Calculated properties

r²SCAN gives a Zn atom (neighbours O at 1.91, 1.95, 1.98 and 2.02 Å; H at 1.76 Å; nearest metal Zn at 2.89 Å; 1.76 Å from the defect) at interstitial H (charge 0; as H on metal; nearest metals Zn at 1.8 Å, Zn at 2.4 Å, Ga at 2.4 Å, In at 2.5 Å and In at 2.9 Å) in amorphous InGaZnO4 (remark: a learned potential made the glass; this form is never the stable one in HSE06) a spin-up minus spin-down s-electron count in the atomic PAW sphere of -0.013 electrons, a p-projected spin density integrated over the atomic PAW sphere of -0.007 electrons and a net spin of d character in the atom's projector augmented-wave sphere of 0.083 electrons.